Computed values

DFT (LDA) predicts that NbHfS3Te [P3m1] (at 0.5 GPa) has a D(E) averaged from about 0.2 eV below to about 0.2 eV above EF of 0.570 states/eV per atom.

revPBE+U predicts that Zn2STe [P3m1] has a calculated VBM–CBM gap of 0.6 eV. When ZnS0.5Te0.5 (alloy) is measured, the band gap is 2.36 eV.

DFT-PBEsol gives TaNbCr4 [F-43m] (+2% biaxial strain in the (001) plane, other dimensions held) a mean nearest-neighbour distance of 2.584 Å, a minimum distance from Nb to its nearest neighbors of 2.854 Å and a largest Nb–ligand distance in the first coordination shell of 3.010 Å.

MACE-MPA-0+D3(BJ) (machine-learned potential) predicts that Y2InN3 [C2/m] has a formation enthalpy of -1.2 eV per atom.